{"compound": "lutetium monosilicide", "space_group": "Cmcm", "system": "antisite mixing between the sublattices, degree of long-range order η = 0.75, 1 for perfect order, 0 for a random alloy", "method": "PBEsol", "remark": "the lattice partly rebuilt itself on relaxing; a cell changed shape, which a film might not allow; not fully relaxed", "density [g/cm³]": 8.29, "volume change from the perfect crystal with as many sites (uncertain by 0.5 points or more) [%]": 3.7}
{"compound": "reaction Ti(N(CH3)2)3(Cp)* → Ti(cyclo[CCHCHCHCH])(N(CH3)2)3* + H* on Si-terminated C54-TiSi2(111) precovered with 13.2 H per nm²", "system": "simulation cell of 1.82 nm² in the surface plane", "method": "RPBE//rev-vdW-DF2", "remark": "the surface itself rearranges; the layer rearranges into a lower form than its reference; the layer has a lower arrangement that the search missed; counts from the reactant's rearranged layer; the top may be too high, as its layer is in a higher form than the reactant's; the search may have missed a lower arrangement of the layer; may include a further rebuilding of the surface; the reactant is unbound in this method, so this means little", "activation barrier from the adsorbed reactant [eV]": 2.50}
{"compound": "amorphous phase of In-Ga-Zn-O with 10:1:1 cation stoichiometry", "system": "O atom (neighbours Zn at 1.96 Å (which has 4 O), In at 2.15 Å (5 O), In at 2.27 Å (6 O), In at 2.33 Å (6 O); 2.14 Å from the defect) at an O vacancy (charge +2; the missing O was bonded to 2 In and 2 Zn; nearest metals Zn at 2.2 Å, In at 2.3 Å, In at 2.5 Å, Zn at 2.5 Å and In at 3.4 Å)", "method": "LAK with a full core hole on r2SCAN geometries", "remark": "such values missed their lab check; a learned potential made the glass", "shift of the onset of the O K-edge absorption (relative to the same atom without the defect) [eV]": -0.27, "shift of the centroid of the O K-edge absorption (relative to the same atom without the defect) [eV]": -0.51}
{"compound": "outward diffusion of S at the stepped Mo(321) surface", "system": "1.8 S atoms/nm², from its most stable site 2.15 to 4.3 Å deep to that on the surface", "method": "RPBE on rescaled rev-vdW-DF2 geometries", "remark": "not checked against measurements; metastable, as a structure with a displaced host atom lies over 1 eV lower; the saddle leads to a state with a displaced host atom; not the effective barrier, as the route passes a lower minimum that would trap the atom", "energy of the saddle point relative to the starting site (without zero-point energy) [eV]": 0.30}
{"compound": "Mg-doped Σ11 (332)[1-10] symmetric tilt grain boundary in fcc Cu", "system": "solute on the Cu site 3.6 Å away from the interface plane, boundary area of 1.20 nm² per solute atom", "method": "r²SCAN", "remark": "this method missed its lab check", "segregation energy from a substitutional site in bulk Cu (negative if bound) [eV]": -0.23}
{"compound": "short-circuited Ru(0001)/Pca2_1-Hf0.5Zr0.5O2(111)/Ru(0001) heterostructure", "system": "6 cation planes thick, ordered alloy, hcp Ru strained to fit the film, abrupt single-domain model, polarization counted from cubic fluorite, with Zn in place of all the outermost cations and 1 O removed for each outermost cation at its top interface, polarized toward the top interface", "method": "r2SCAN+rVV10", "remark": "not checked against measurements", "out-of-plane electric field in the film (negative if it opposes the polarization) [MV/cm]": 5.2}
{"compound": "β-Si3N4(0001) with 6.0 Cl and 6.0 NH per nm²", "system": "etch step (*N)2(*NH)SiCl + HCl(g) + H2O(g) → (*N)2SiCl2···*NH2 + H2O(g) (HCl adding across the Si-N back bond (to *NH), with H2O as the proton's relay), 1.50 nm² cell", "method": "transition-state theory on HSE06-D3(BJ)//r2SCAN+rVV10", "remark": "r2SCAN+rVV10 missed its lab check on barriers; a higher saddle may lie on the way; a lower path may exist; the products lie above the transition state", "log10 of the rate constant of crossing the barrier in s⁻¹ (from the adsorbed state, 25 °C)": -28.4, "log10 of the rate constant of crossing the barrier in s⁻¹ (from the adsorbed state, 250 °C)": -12.6, "log10 of the rate constant of crossing the barrier in s⁻¹ (from the adsorbed state, 600 °C)": -4.4}
{"compound": "OH on α-quartz SiO2(10-10) with 7.6 vicinal OH nm⁻²", "system": "undissociated, 0.76 molecules/nm²", "method": "r2SCAN+rVV10", "net Bader charge on the adsorbate [e]": -0.07, "vacuum level shift on adsorption [eV]": -0.29, "magnitude of the adsorbate's Hirshfeld spin moment [μB]": 0.85}
{"compound": "InGaZnO4 (R3m) with Tl on 6.25% of the Zn sites (7.7×10²⁰ cm⁻³)", "system": "crystal with Ga and Zn in separate layers, periodic array of neutral dopants, at the undoped r2SCAN lattice, no spin-orbit coupling", "method": "LAK on r2SCAN geometries", "remark": "not checked against measurements", "shift of the valence band edge on doping (aligned at the host's cores) [eV]": -0.050, "spectral weight kept by the valence band edge [%]": 94, "share of the valence band edge on Tl [%]": 0.3, "shift of the conduction band edge on doping (aligned at the host's cores) [eV]": -0.189, "spectral weight kept by the conduction band edge [%]": 92, "share of the conduction band edge on Tl [%]": 8.3}
{"compound": "Ce-doped Zn2SnO4 (P4122) with 6.25% of the Sn sites substituted (7.7×10²⁰ cm⁻³)", "system": "periodic charge-neutral doping, pristine r2SCAN lattice constants, SOC not included", "method": "TASK on r2SCAN geometries", "remark": "not checked against measurements", "theoretical mean energy of the second-lowest impurity band in the gap (above the valence band edge) [eV]": 2.73, "theoretical bottom of the second-lowest impurity band in the gap (above the valence band edge) [eV]": 2.71, "theoretical top of the second-lowest impurity band in the gap (above the valence band edge) [eV]": 2.74, "filling of the second-lowest impurity band in the gap [%]": 0.0, "share on Ce of the second-lowest impurity band in the gap [%]": 97, "share on Ce's neighbors of the second-lowest impurity band in the gap [%]": 2}
{"compound": "rutile germanium dioxide", "system": "nitrogen atom occupying an oxygen lattice site complexed with a nitrogen atom occupying an oxygen lattice site, charge -1, spin 1/2, about C1 symmetry, nucleus: Ge with 2 N at 1.83 to 1.91 Å and 4 O at 1.89 to 2.00 Å, 1.91 Å from the atom with the most spin", "method": "PBEsol on HSE06 geometries", "quadrupole coupling eQVzz/h of ⁷³Ge [MHz]": -32.2, "net spin on the atom (in its Voronoi cell) [electrons]": -0.008}
{"compound": "the reaction O2* → 2 O* on Rh(211) precovered with 1.7 (EtCp) per nm²", "system": "1.78 nm² cell", "method": "harmonic transition-state theory on optB88-vdW//rev-vdW-DF2", "remark": "the same calculation in rev-vdW-DF2 missed its lab check on clean surfaces' barriers; it may split as it lands", "log10 of the forward rate constant in s⁻¹ (200 °C)": 11.8, "log10 of the forward rate constant in s⁻¹ (300 °C)": 12.0, "log10 of the forward rate constant in s⁻¹ (400 °C)": 12.2}
{"compound": "bixbyite indium oxide", "system": "carbon atom occupying an oxygen lattice site, net spin moment: 1 μB for charge +5, 0 μB for charge +4, metastable defect configuration for charge +4", "method": "HSE06", "remark": "it has rearranged away from the named sites; one charge is never the lowest (negative U); the same atoms are lower as another defect; an unsure charge correction; such energies were too low in their lab check", "vertical photoionization energy (electron release from charge +4) [eV]": 1.94}
{"compound": "rhodium aluminide", "space_group": "Pm-3m", "system": "Si impurity, Δμ_i ≤ 0 and vacancy E_f ≥ 0 as the only bounds on the rich limits, no limits from other compounds", "method": "r²SCAN", "remark": "this method missed its lab check", "equilibrium activation energy of diffusion by Al vacancies, from its most stable site (Rh-rich) [eV]": 1.99, "equilibrium activation energy of diffusion by Al vacancies, from its most stable site (Al-rich) [eV]": 3.78}
{"compound": "Zn2SnO4 (P4122) with 12.5% of the Zn sites occupied by Ta (3.1×10²¹ cm⁻³)", "system": "periodic neutral impurity centers of point group 1, first coordination shell of 6 O, pristine r2SCAN lattice vectors, non-SOC calculation", "method": "LAK on r2SCAN geometries", "remark": "not checked against measurements; its carriers are neither clearly free nor bound", "shift on doping of the lowest level into which the valence band edge splits (majority spin) [eV]": -0.235, "spectral weight of the lowest level into which the valence band edge splits (majority spin) [%]": 13, "shift on doping of the second-lowest level into which the valence band edge splits (majority spin) [eV]": -0.093, "spectral weight of the second-lowest level into which the valence band edge splits (majority spin) [%]": 15, "shift on doping of the third-lowest level into which the valence band edge splits (majority spin) [eV]": -0.023, "spectral weight of the third-lowest level into which the valence band edge splits (majority spin) [%]": 35}
{"compound": "Si2N2O", "system": "recoiling O atom, sinoite structure, axes c < b < a, bonded to 2 Si, 200-atom cell at 0 K, kicked along [-0.18 0.26 1], 61° from pointing at a bonded neighbour, on a line that passes 1.3 Å from the N atom 2.5 Å ahead, one trajectory after a recoil of 18.8 eV", "method": "r2SCAN molecular dynamics", "potential energy over the perfect crystal's (at 2.99 fs) [eV]": 1.12, "potential energy over the perfect crystal's (at 3.74 fs) [eV]": 1.61, "potential energy over the perfect crystal's (at 6.02 fs) [eV]": 3.03, "potential energy over the perfect crystal's (at 8.4 fs) [eV]": 4.89, "potential energy over the perfect crystal's (at 12.73 fs) [eV]": 9.35, "potential energy over the perfect crystal's (at 19.43 fs) [eV]": 12.26}
{"compound": "amorphous In-Ga-Zn oxide (In:Ga:Zn = 1:3:6)", "system": "In atom (bonded to 5 O; 3.14 Å from the defect) at an O vacancy holding two H (charge +2; as one H on metal and a hydroxyl; the missing O was bonded to 3 In and 1 Zn; nearest metals In at 2.2 Å, In at 2.4 Å, Zn at 2.5 Å, In at 3.1 Å and In at 3.2 Å)", "method": "r²SCAN", "remark": "such values missed their lab check, which had only other elements; a learned potential made the glass", "quadrupole coupling C_Q of ¹¹⁵In [MHz]": -188, "field-gradient asymmetry η": 0.65}
{"compound": "Mg 2-atom cluster supported on TiN(111) with a complete F layer occupying the next layer of N sites", "system": "lowest in energy among the flat-lying isomers", "method": "r2SCAN+rVV10", "remark": "an idealized termination", "shortest Mg-Mg distance within the cluster [Å]": 2.82, "shortest distance to a surface F atom [Å]": 1.98, "net Hirshfeld spin moment on the cluster [μB]": 0.0, "adhesion energy against the free cluster frozen in this shape (positive if bound) [eV]": 0.94}
{"compound": "transition state of the gas-phase ligand exchange Rh(EtCp)(cod) + AlCl3 → Rh(cod)Cl + Al(EtCp)Cl2", "system": "singlet path, step 1 of 2; cod: 1,5-cyclooctadiene", "method": "ωB97X-D3(BJ)", "Rh-C distance (bond that the reaction breaks) [Å]": 2.23, "Rh-C Mayer bond order (bond that the reaction breaks)": 1.14, "Al-Cl distance (bond that the reaction breaks) [Å]": 2.15, "Al-Cl Mayer bond order (bond that the reaction breaks)": 0.96, "Rh-Cl distance (bond that the reaction forms) [Å]": 3.31, "Rh-Cl Mayer bond order (bond that the reaction forms)": 0.10}
{"compound": "amorphous In-Ga-Zn oxide (In:Ga:Zn = 2:1:3)", "system": "In atom (bonded to 6 O at 2.10 to 2.30 Å), defect-free, quenched sample 3", "method": "LAK on r2SCAN geometries", "remark": "such values missed their lab check, which had only other elements; a learned potential made the glass", "quadrupole coupling C_Q of ¹¹⁵In [MHz]": -141}
{"compound": "O vacancy with added H near the interface of Al2O3 on InAs(001) terminated by In", "system": "0.4 Å into the amorphous Al2O3 from interface 1, the upper cation-terminated (001) face of InAs against Al2O3", "method": "r²SCAN", "remark": "one site in one model; not checked against measurements", "binding energy (positive if bound) relative to a free H atom (charge 0 before and after) [eV]": 2.31}
{"compound": "adsorbed CH3Cl on the Al-terminated ZrAl3(110) slab in the D0₂₃ structure", "method": "detailed balance with unit sticking on rev-vdW-DF2", "remark": "this method missed its lab check on binding energies", "log10 of the desorption rate constant in s⁻¹ (200 °C)": 11.0, "log10 of the desorption rate constant in s⁻¹ (300 °C)": 11.5, "log10 of the desorption rate constant in s⁻¹ (400 °C)": 11.8}
{"compound": "ZnO (wurtzite), Zr content 4.17% of cation sites, compensating cation vacancies 4.17% of cation sites", "system": "relaxed lattice parameters and positions (zero stress), one Zn44Zr2O48 SQS, no configurational averaging", "method": "HSE06", "remark": "not checked against measurements", "longitudinal sound speed along c at open circuit [km/s]": 5.38}
{"compound": "the gas-phase protolysis Ga(CH3)3 + CH3SH → Ga(CH3S)(CH3)2 + CH4", "method": "transition-state theory with Eckart tunneling on PW6B95-D3(BJ)//ωB97X-D3(BJ)", "remark": "the same calculation in ωB97M-V missed its lab check on rates", "log10 of the rate constant in cm³ molecule⁻¹ s⁻¹ (100 °C, high-pressure limit)": -19.9, "log10 of the rate constant in cm³ molecule⁻¹ s⁻¹ (200 °C, high-pressure limit)": -18.8, "log10 of the rate constant in cm³ molecule⁻¹ s⁻¹ (300 °C, high-pressure limit)": -17.9, "log10 of the rate constant in cm³ molecule⁻¹ s⁻¹ (400 °C, high-pressure limit)": -17.3}